First-principles data

bare ruthenium(0001), reaction Ru(dmbd)(CO)3 → Ru(dmbd)(CO)2* + CO* (Ru(dmbd)(CO)3 = tricarbonyl(2,3-dimethylbutadiene)ruthenium) at a full inhibitor layer of trimethoxy(propyl)silane (bound by Si(nPr)(OMe)3 → SiC6H15O3* + ½ H2; 1.9 per nm²), less one molecule per cell,, 1.57 nm² cell
functional: optB88-vdW//r2SCAN+rVV10
remark: not checked against measurements
reaction energy from the separated reactants to the adsorbed products: -3.51 eV